DFT results

Calculations on Ca3(BO3)2 in R-3c with r2SCAN+rVV10 yield a hole mass in the heaviest direction of 14.89 mₑ, a holes' distance to the next band at their edge of 0.29 eV, an electrons' least distance to the next band, among the states near their edge of 0.84 eV, a holes' least distance to the next band, among the states near their edge of 0.00 eV, a distance from the electrons' edge to the other spin's of 0.00 eV and a distance from the holes' edge to the other spin's of 0.00 eV.

With r²SCAN, we obtain for NaMgCd3P3 in Cm a hole mass in the heaviest direction of 4.58 mₑ, a holes' distance to the next band at their edge of 0.20 eV, an electrons' least distance to the next band, among the states near their edge of 1.46 eV, a holes' least distance to the next band, among the states near their edge of 0.14 eV and a mean mass of the heavier carrier of 0.35 mₑ.

With r²SCAN, we obtain for LiSi2P3 in Cc, no. 9 a hole mass in the heaviest direction of 2.80 mₑ, a holes' distance to the next band at their edge of 0.27 eV, an electrons' least distance to the next band, among the states near their edge of 1.00 eV, a holes' least distance to the next band, among the states near their edge of 0.18 eV, a distance from the electrons' edge to the other spin's of 0.00 eV and a distance from the holes' edge to the other spin's of 0.00 eV.

Calculations on Tl5Se2I in I4/mcm, no. 140 with r2SCAN+rVV10 yield a hole mass in the heaviest direction of 0.51 mₑ, a holes' distance to the next band at their edge of 0.07 eV, an electrons' least distance to the next band, among the states near their edge of 0.03 eV, a holes' least distance to the next band, among the states near their edge of 0.01 eV and a mean mass of the heavier carrier of 0.36 mₑ.

With r2SCAN+rVV10, we obtain for GaTeI in P3m1, no. 156 a hole mass in the heaviest direction of 2.65 mₑ, a holes' distance to the next band at their edge of 0.00 eV, an electrons' least distance to the next band, among the states near their edge of 2.82 eV and a holes' least distance to the next band, among the states near their edge of 0.00 eV.

Calculations on K2Pd3Te4 (potassium palladium telluride) in Fmmm, no. 69 with r2SCAN+rVV10 yield a hole mass in the heaviest direction of 0.91 mₑ, a holes' distance to the next band at their edge of 0.85 eV, an electrons' least distance to the next band, among the states near their edge of 1.05 eV, a holes' least distance to the next band, among the states near their edge of 0.65 eV and a mean mass of the heavier carrier of 0.64 mₑ.

With r²SCAN, we obtain for TiOI2 in Imm2, no. 44 a hole mass in the heaviest direction of 8.70 mₑ, a holes' distance to the next band at their edge of 0.58 eV, an electrons' least distance to the next band, among the states near their edge of 0.96 eV, a holes' least distance to the next band, among the states near their edge of 0.44 eV and a mean hole mass within the layers in r2SCAN of 0.51 mₑ.

Calculations on BaYCuSe3 (barium yttrium copper selenide) in Cmcm, no. 63 with r2SCAN+rVV10 yield a hole mass in the heaviest direction of 1.44 mₑ, a holes' distance to the next band at their edge of 0.09 eV, an electrons' least distance to the next band, among the states near their edge of 0.47 eV and a holes' least distance to the next band, among the states near their edge of 0.02 eV.

Calculations on Ca2AsI in R-3m, no. 166 with r2SCAN+rVV10 yield a hole mass in the heaviest direction of 2.456 mₑ, a holes' distance to the next band at their edge of 0.00 eV and a limited density-of-states mass of the electrons of 1.11 mₑ.

With r2SCAN+rVV10, we obtain for Ba3Pb5S8 in R-3m a hole mass in the heaviest direction of 0.22 mₑ, a holes' distance to the next band at their edge of 1.16 eV, an electrons' least distance to the next band, among the states near their edge of 0.02 eV, a holes' least distance to the next band, among the states near their edge of 0.89 eV, a distance from the electrons' edge to the other spin's of 0.00 eV and a distance from the holes' edge to the other spin's of 0.00 eV.

With r2SCAN+rVV10, we obtain for ZrSnS3 in Pnma a hole mass in the heaviest direction of 1.36 mₑ, a holes' distance to the next band at their edge of 0.39 eV, an electrons' least distance to the next band, among the states near their edge of 0.00 eV, a holes' least distance to the next band, among the states near their edge of 0.13 eV, a distance from the electrons' edge to the other spin's of 0.00 eV and a distance from the holes' edge to the other spin's of 0.00 eV.

Calculations on thenardite-type Cd2SiO4 with r²SCAN yield a hole mass in the heaviest direction of 4.18 mₑ, a holes' distance to the next band at their edge of 0.12 eV, an electrons' least distance to the next band, among the states near their edge of 3.57 eV, a holes' least distance to the next band, among the states near their edge of 0.00 eV, a distance from the electrons' edge to the other spin's of 0.00 eV and a distance from the holes' edge to the other spin's of 0.00 eV.